Simulation summary

crystal; symmetry; functional; result
BaIr₃Si₂; P6/mmm; r2SCAN meta-GGA; "plasma frequency 5.08 eV; rms Fermi velocity 7.44 ×10⁵ m/s; resistivity times mean free path 16.1 ×10⁻¹⁶ Ω m²; lowest plasma frequency 2.92 eV; highest plasma frequency 7.76 eV; resistivity times mean free path along best axis 7.76 ×10⁻¹⁶ Ω m²"
Pd2Pt5Cu; I4/mmm; r2SCAN meta-GGA; "interband ε2 (3 eV) 11; interband ε2 (5 eV) 4.4"
CsGdMnO₃; Cmcm; HSE06 hybrid DFT; "sizes of the largest moments within atomic spheres (Gd) 6.87 μB; sizes of the largest moments within atomic spheres (Mn) 3.84 μB; sizes of the largest moments within atomic spheres (O) 0.13 μB"
Cs3Cu5O4; P21/c; r2SCAN meta-GGA; computed band gap 1.98 eV
KC3O5N4H; P-1; HSE06 hybrid DFT; computed band gap 3.84 eV
Yb₄(AsO₂)₂(AsO₃)(AsO₄); P1; r2SCAN meta-GGA; "electrons per atom (filled shells, As 4p) 1.8; band centre from the Fermi level (filled shells, As 4p) -5.19 eV; electrons per atom (filled shells, O 2p) 4.9; band centre from the Fermi level (filled shells, O 2p) -4.96 eV"
ordered AuGa₁.₅Al₀.₅; P4̄m2; r2SCAN meta-GGA; energy of formation -0.29 eV/atom
jacobsite (MnFe₂O₄); -; r2SCAN+U; "elastic constant (C11) 230 GPa; elastic constant (C12) 143 GPa; elastic constant (C44) 84.8 GPa"
TaCo₂B₂; I4/mmm; r2SCAN meta-GGA; "field gradient Vzz (Ta) -20.9 ×10²¹ V/m²; field gradient's asymmetry (Ta) 0.00; quadrupole coupling size (Ta) 1600 MHz; highest NQR line (Ta) 343 MHz; field gradient Vzz (Co) 2.49 ×10²¹ V/m²; field gradient's asymmetry (Co) 0.00"
Pd₅AlSn; P4/mmm; r2SCAN meta-GGA; "field gradient Vzz (Al) -0.57 ×10²¹ V/m²; field gradient's asymmetry (Al) 0.00; quadrupole coupling size (Al) 2.02 MHz; highest NQR line (Al) 0.605 MHz; field gradient Vzz (Sn) -8.98 ×10²¹ V/m²; field gradient's asymmetry (Sn) 0.00"
KRhBr4; C2/c; r2SCAN+rVV10 shifted to the HSE06 gap; "refractive index at long wavelengths 2.07; electronic permittivity 4.28; refractive index at 589 nm 2.21; birefringence at long wavelengths 0.109; birefringence at 589 nm 0.158; Abbe number 8.5"
TlMn₂SbCl₈; C2/m; r2SCAN+U+rVV10; "mean Bader basin volume (Tl) 30.5 Å³; mean Bader basin volume (Mn) 14.2 Å³; mean Bader basin volume (Sb) 19.4 Å³; mean Bader basin volume (Cl) 31.9 Å³"